Calculations on a free-standing 2D crystal of 3R-MoTe$_2$ (2-layer) with rev-vdW-DF2 yield a cleavage energy of 0.37 J/m².

Calculations on Pb2ZrTiO6 in Amm2 with PBE yield a lowest optical phonon at the zone centre (negative if imaginary) of 44.60 cm⁻¹.

Calculations on YScAlN3 in P3m1 with PET-OMAD-S+D3(BJ) (machine-learned potential) yield a volume of 10.9 Å³ per atom.

With PBE, we obtain for a Cl substitutional on O (site 2 of 2) in ordered In$_{1.5}$Ga$_{0.5}$O$_3$ in R3 (sublattice concentration 1/24) a lattice constant a of 5.503 Å, a lattice constant c of 14.68 Å, a mean distance from the doped site to its 4 nearest neighbours of 2.496 Å and a change in volume per atom of 3.982 %.